First-principles data

1. Y2CmN3 in P-3m1: r2SCAN formation energy with spin-orbit coupling -1.822 eV/atom, states at Fermi level with spin-orbit coupling 0.04 per eV per atom
2. Cu₆CmO₈Cl in No. 225: r2SCAN formation energy with spin-orbit coupling -1.219 eV/atom, states at Fermi level with spin-orbit coupling 0.13 per eV per atom
3. Pt₂Cm₅O₁₂ in No. 12: r2SCAN formation energy with spin-orbit coupling -2.607 eV/atom, states at Fermi level with spin-orbit coupling 0.46 per eV per atom
4. MgCm₂IrO₆ in No. 14: r2SCAN formation energy with spin-orbit coupling -2.650 eV/atom, states at Fermi level with spin-orbit coupling 0.18 per eV per atom
5. Cm6OsO12 in R-3: r2SCAN formation energy with spin-orbit coupling -3.058 eV/atom, states at Fermi level with spin-orbit coupling 0.51 per eV per atom
6. Cm2CCl2 in P-3m1: r2SCAN+rVV10 formation energy with spin-orbit coupling -1.604 eV/atom